Gd9C2O6Cl2 (R-3m, rhombohedral)
functional: DFT (PBE)
maximum atomic magnetic moment μ_max: 6.85 Bohr magnetons
spontaneous magnetization: 0.00 T
abs(P(EF)): 0.0 %
energy gain of the FM state over the most stable alternative spin configuration: -15 meV per magnetic atom

garnet-type Al2Mn3Ge3O12
functional: r²SCAN+U
maximum atomic magnetic moment μ_max: 4.38 Bohr magnetons
spontaneous magnetization: 0.00 T
energy gain of the FM state over the most stable alternative spin configuration: -3 meV per magnetic atom

U3SiN (Pm-3m, cubic)
functional: r2SCAN meta-GGA
maximum atomic magnetic moment μ_max: 1.71 Bohr magnetons
spontaneous magnetization: 0.00 T
abs(P(EF)): 0.0 %
energy gain of the FM state over the most stable alternative spin configuration: -43 meV per magnetic atom

Fe2LaSr2O7 (I4/mmm, tetragonal)
functional: r2SCAN meta-GGA
remark: the magnetic order is undecided
maximum atomic magnetic moment μ_max: 3.40 Bohr magnetons
spontaneous magnetization: 0.00 T
abs(P(EF)): 0.0 %

VO2 (Pnma)
functional: DFT (PBE)
maximum atomic magnetic moment μ_max: 0.77 Bohr magnetons
spontaneous magnetization: 0.29 T
abs(P(EF)): 100 %
energy gain of the FM state over the most stable alternative spin configuration: 0.0 meV per magnetic atom

MnSr4O5 (C2, monoclinic)
functional: r²SCAN+U
maximum atomic magnetic moment μ_max: 4.15 Bohr magnetons
spontaneous magnetization: 0.00 T
energy gain of the FM state over the most stable alternative spin configuration: -53.7 meV per magnetic atom

Pa2CuGa6 (Fm-3m)
functional: r2SCAN meta-GGA
maximum atomic magnetic moment μ_max: 0.67 Bohr magnetons
spontaneous magnetization: 0.13 T
abs(P(EF)): 38 %
energy gain of the FM state over the most stable alternative spin configuration: 7 meV per magnetic atom

Fe2Sr2O5 (Pmmm, orthorhombic)
functional: r²SCAN+U
remark: the magnetic order is undecided
maximum atomic magnetic moment μ_max: 3.76 Bohr magnetons
spontaneous magnetization: 0.81 T
abs(P(EF)): 100 %
energy gain of the FM state over the most stable alternative spin configuration: 5 meV per magnetic atom
measured: Fe2Sr2O5 (Pnma): ordered moment = 4.5 μB (for Fe, 77 K)

Ti6Cd13LiCl38 (R-3, rhombohedral)
functional: r²SCAN+U+rVV10
remark: the magnetic order is undecided
maximum atomic magnetic moment μ_max: 1.59 Bohr magnetons
spontaneous magnetization: 0.10 T
abs(P(EF)): 55 %

CoMnSi (P-62m, hexagonal)
functional: r2SCAN meta-GGA
maximum atomic magnetic moment μ_max: 3.25 Bohr magnetons
spontaneous magnetization: 1.40 T
abs(P(EF)): 62 %
energy gain of the FM state over the most stable alternative spin configuration: 161 meV per magnetic atom
measured: CoMnSi (TiNiSi type, Pnma): ordered moment = 2.6 μB (for Mn)

FeNa2Cl2F4 (C2/m, monoclinic)
functional: r²SCAN+U
maximum atomic magnetic moment μ_max: 4.00 Bohr magnetons
spontaneous magnetization: 0.00 T

EuGaBS4 (P2)
functional: r2SCAN meta-GGA
maximum atomic magnetic moment μ_max: 6.86 Bohr magnetons
spontaneous magnetization: 0.56 T
energy gain of the FM state over the most stable alternative spin configuration: 2 meV per magnetic atom